Task: estimate the PET-OMAD-S (machine-learned potential) result for Bi2Si3O9 (P63/m, #176) (uniaxial strain ∥ [1-100]: -1.2%).
Answer: energy relative to the unstrained cell 0.717 meV/atom and uniaxial stress, positive in tension -1.399 GPa

Q: What does DFT-r2SCAN give for LaOsAl4 (Pmma, #51) ((010)-plane biaxial strain: +2.4%, cell clamped out of plane) (remark: doubtful)?
A: The energy relative to the unstrained cell is 12.97 meV/atom.

Task: estimate the PET-OMat-S (machine-learned potential) result for Zr2AgNi3In2 (P-4m2, #115) (uniaxial strain ∥ [001]: +1.5%).
Answer: energy relative to the unstrained cell 0.644 meV/atom and uniaxial stress, positive in tension 0.792 GPa

Task: estimate the SevenNet-0 (machine-learned potential) result for Pd2CoNiSb8 (P-1, #2) ((001)-plane biaxial strain: +1.5%, cell clamped out of plane).
Answer: energy relative to the unstrained cell 5.809 meV/atom and mean in-plane stress, positive in tension 2.725 GPa

Q: What does MACE-MPA-0 (machine-learned potential) give for MgHg3S2Se2 (R3m) (-2% biaxial strain in the (0001) plane)?
A: The energy relative to the unstrained cell is 5.784 meV/atom and the mean in-plane stress, positive in tension is -1.671 GPa.

Task: estimate the PET-OMAD-S (machine-learned potential) result for L12 Pt3In (Pm-3m, #221) (uniaxial strain ∥ [110]: +1.6%).
Answer: energy relative to the unstrained cell 1.998 meV/atom and uniaxial stress, positive in tension 2.443 GPa

Task: estimate the DFT-PBEsol result for SrAu2GeO4 (I222, #23) (uniaxial strain ∥ [010]: -2%).
Answer: energy relative to the unstrained cell 2.197 meV/atom and uniaxial stress, positive in tension -2.078 GPa

Task: estimate the r2SCAN+rVV10 result for Li2Si3O7 (Pbcm) (+1.6% uniaxial strain along [100], other dimensions held).
Answer: energy relative to the unstrained cell 1.098 meV/atom and uniaxial stress, positive in tension 1.839 GPa

Task: estimate the DFT-r2SCAN result for H-type lanthanum pyrosilicate (uniaxial strain ∥ [010]: +1.5%).
Answer: energy relative to the unstrained cell 1.332 meV/atom and uniaxial stress, positive in tension 2.133 GPa

Task: estimate the MACE-MPA-0 (machine-learned potential) result for Nb5B6 (Cmmm) (+1% biaxial strain in the (001) plane, other dimensions held).
Answer: energy relative to the unstrained cell 5.123 meV/atom and mean in-plane stress, positive in tension 7.333 GPa

Q: What does PET-OMat-S (machine-learned potential) give for MgZn3STe3 (Amm2, #38) (uniaxial strain ∥ [100]: -2%)?
A: The energy relative to the unstrained cell is 1.865 meV/atom and the uniaxial stress, positive in tension is -1.069 GPa.

Q: What does MACE-MPA-0 (machine-learned potential) give for La4CuO7 (C2/m, #12) (uniaxial strain ∥ [100]: +1.6%)?
A: The energy relative to the unstrained cell is 1.458 meV/atom and the uniaxial stress, positive in tension is 1.889 GPa.

Q: What does PET-OMat-S+D3(BJ) (machine-learned potential) give for ordered Hf0.8Zr0.2S2 (C2/m, #12) (shear strain of +1.5% between the [010] and [001] directions)?
A: The energy relative to the unstrained cell is 0.738 meV/atom and the shear stress is 0.733 GPa.

Q: What does SevenNet-0 (machine-learned potential) give for YNiCu (Pmma, #51) (biaxially strained by +1% in the (100) plane) (remark: doubtful: it relaxed to a cell whose proportions differ from the given one's by over 8%)?
A: The energy relative to the unstrained cell is 0.485 meV/atom and the mean in-plane stress, positive in tension is 0.438 GPa.

Task: estimate the DFT-r2SCAN result for In5GaAs3Sb3 (Pmm2, #25) (biaxially strained by -0.75% in the (100) plane).
Answer: energy relative to the unstrained cell 1.136 meV/atom and mean in-plane stress, positive in tension -0.738 GPa

Q: What does DFT-r2SCAN give for Cs3AuGe4 (Pmmn, #59) (biaxially strained by +2.4% in the (001) plane)?
A: The energy relative to the unstrained cell is 3.486 meV/atom and the mean in-plane stress, positive in tension is 0.719 GPa.

Q: What does SevenNet-l3i5 (machine-learned potential) give for UCo2Ge2 (I4/mmm, #139) (biaxially strained by +2.4% in the (001) plane)?
A: The energy relative to the unstrained cell is 8.253 meV/atom and the mean in-plane stress, positive in tension is 3.540 GPa.

Q: What does DFT-HSE06 give for ZrNbFe2P2 (Pmn21) (+3% shear strain between [001] and [010])?
A: The energy relative to the unstrained cell is 6.068 meV/atom and the shear stress is 5.000 GPa.

Q: What does DFT-r2SCAN give for Ca2Ni6SnC (R-3m, #166) ((0001)-plane biaxial strain: +2.4%, cell clamped out of plane)?
A: The energy relative to the unstrained cell is 12.67 meV/atom and the mean in-plane stress, positive in tension is 5.277 GPa.

Q: What does DFT-r2SCAN give for iron trigallide (P42/mnm, #136) (shear strain of +6.75% between the [100] and [001] directions)?
A: The energy relative to the unstrained cell is 19.77 meV/atom and the shear stress is 6.010 GPa.

Task: estimate the BEEF-vdW result for ordered Sn0.45Ge0.15Si0.4 (C2, #5) (uniaxial strain ∥ [001]: +1%).
Answer: energy relative to the unstrained cell 0.538 meV/atom and uniaxial stress, positive in tension 0.650 GPa

Q: What does DFT-r2SCAN give for Ga3Al2P2Sb3 (I-4m2, #119) (shear strain of +4.5% between the [110] and [001] directions)?
A: The energy relative to the unstrained cell is 7.888 meV/atom and the shear stress is 2.222 GPa.

Task: estimate the PET-MAD-S 1.6 (machine-learned potential) result for Al5BNP3As2 (Pm, #6) ((100)-plane biaxial strain: +2%, cell clamped out of plane).
Answer: energy relative to the unstrained cell 9.564 meV/atom and mean in-plane stress, positive in tension 4.144 GPa

Q: What does SevenNet-l3i5 (machine-learned potential) give for Ba3Zn2Sn4 (C2/m, #12) (biaxially strained by +1% in the (001) plane)?
A: The energy relative to the unstrained cell is 1.147 meV/atom and the mean in-plane stress, positive in tension is 0.540 GPa.